Simulation summary

Formula; Case; Theory; Remark; Result
Ru transport along the coincidence interface of Rh(111) with β-Si3N4(0001); matched at 25:3 surface cells, rotated by 30°, Si3N4 strained by 2% and 2%; DFT-r2SCAN; "this method missed its lab check; an idealized interface"; "substitutional Ru energy relative to the most stable Ru site there 0.00 eV; energy of the Ru_Rh–V_Rh pair relative to the most stable Ru state there 0.73 eV; energy of interstitial or interstitialcy Ru above the most favourable Ru configuration there 1.38 eV"
diffusion of Ru along the Σ11 (113)[1-10] symmetric tilt GB in fcc Rh; -; DFT-r2SCAN; this method missed its lab check; substitutional Ru energy relative to the most stable Ru site there 0.00 eV